First-principles data

[RPBE on rescaled r2SCAN geometries] Ni2Al3 (space group P-3m1), helium in an interstitial position (He(i)), in a 1 bar helium atmosphere, barring compound formation (remark: not checked against measurements): log10 of the helium solubility (atoms per host atom) at 100 °C = -30.4, log10 of the helium solubility (atoms per host atom) at 400 °C = -19.9, log10 of the helium solubility (atoms per host atom) at 800 °C = -15.1
[ωB97M-V//ωB97X-D3(BJ)] gas-phase dissociation As(NEt2)2(OH)⁺ → As(NEt2)(OH) + NEt2⁺ (rearranged) (remark: not checked against measurements): E_diss at 0 K = 0.40 eV
[PBEsol ΔSCF on r2SCAN+rVV10 geometries] hydroxylated wurtzite ZnO(0001) (5.6 bridging OH/nm²), In atom (in C2H7InNO; bonded to O and N, and to 2 O of the surface) of the adsorbed product of the step O-In(NMe2)2* + H2O → O-In(NMe2)(OH)* + HNMe2 (earlier: In(NMe2)3 monomer binds at O-H and loses NMe2 as HNMe2), at a coverage of 0.92/nm² (remark: not checked against measurements; the slab has an unscreened polarization field; the product may have lower forms): core-level In 3d5/2 binding-energy shift (relative to In bonded to 3 N in gaseous In(NMe2)3) = -2.66 eV
[r2SCAN] TiB2 (space group P6/mmm), platinum impurity atoms dissolved, chemical potentials bounded by the elemental phases or spontaneous vacancy formation, competing compounds not considered (remark: not checked against measurements; may not be converged with the cell's size; this route is in doubt): equilibrium interstitial diffusion activation energy Q in the Ti-rich limit, measured from its lowest-energy site = 8.25 eV, equilibrium interstitial diffusion activation energy Q in the B-rich limit, measured from its lowest-energy site = 9.30 eV